Computed values

r2SCAN+rVV10 predicts that C11H12Cl3N2O2PS in P-1 has an electrons per atom (filled shells, C 2p) of 2.8, a band centre from the valence band top (filled shells, C 2p) of -5.27 eV, an electrons per atom (filled shells, H 1s) of 0.7, a band centre from the valence band top (filled shells, H 1s) of -6.26 eV, an electrons per atom (filled shells, P 3p) of 1.7 and a band centre from the valence band top (filled shells, P 3p) of -5.56 eV.
DFT-r2SCAN predicts that Mg5Pd2 in P63/mmc has an electrons per atom (filled shells, Pd 4d) of 9.7 and a band centre from the Fermi level (filled shells, Pd 4d) of -3.26 eV.
DFT-r2SCAN predicts that Sr$_5$Ta$_5$O$_{17}$ (strontium tantalum oxide) in Pnnm has an electrons per atom (filled shells, Ta 5d) of 2.5, a band centre from the Fermi level (filled shells, Ta 5d) of -7.12 eV, an electrons per atom (filled shells, O 2p) of 5.0 and a band centre from the Fermi level (filled shells, O 2p) of -5.92 eV.
DFT-r2SCAN predicts that intermetallic ZrMnRuRh in F$\bar{4}$3m has an electrons per atom (filled shells, Zr 4d) of 2.9, a band centre from the Fermi level (filled shells, Zr 4d) of -2.84 eV, an electrons per atom (filled shells, Mn 3d) of 5.5, a band centre from the Fermi level (filled shells, Mn 3d) of -2.76 eV, an electrons per atom (filled shells, Ru 4d) of 7.6 and a band centre from the Fermi level (filled shells, Ru 4d) of -2.08 eV.
DFT-r2SCAN predicts that NaTlBaO$_3$ (sodium thallium barium oxide) in C2/c has an electrons per atom (filled shells, Tl 6s) of 0.9, a band centre from the valence band top (filled shells, Tl 6s) of -5.07 eV, an electrons per atom (filled shells, Tl 6p) of 0.8, a band centre from the valence band top (filled shells, Tl 6p) of -2.41 eV, an electrons per atom (filled shells, Ba 5p) of 5.9 and a band centre from the valence band top (filled shells, Ba 5p) of -11.18 eV.
r2SCAN+U+rVV10 gives lithiophorite (LiMn$_3$Al$_2$O$_6$(OH)$_6$) an electrons per atom (filled shells, Mn 3d) of 4.8, a band centre from the valence band top (filled shells, Mn 3d) of -4.62 eV, an electrons per atom (filled shells, Al 3p) of 0.7, a band centre from the valence band top (filled shells, Al 3p) of -5.02 eV, an electrons per atom (filled shells, O 2p) of 5.0 and a band centre from the valence band top (filled shells, O 2p) of -3.88 eV.
DFT-r2SCAN gives NaZn$_2$(HPO$_4$)(PO$_4$) in P$\bar{1}$ an electrons per atom (filled shells, O 2p) of 5.1 and a band centre from the valence band top (filled shells, O 2p) of -2.91 eV.
DFT-r2SCAN gives maldonite (Au$_2$Bi) an electrons per atom (filled shells, Au 5d) of 9.7, a band centre from the Fermi level (filled shells, Au 5d) of -4.33 eV, an electrons per atom (filled shells, Bi 6s) of 2.0, a band centre from the Fermi level (filled shells, Bi 6s) of -10.91 eV, an electrons per atom (filled shells, Bi 6p) of 3.1 and a band centre from the Fermi level (filled shells, Bi 6p) of -3.33 eV.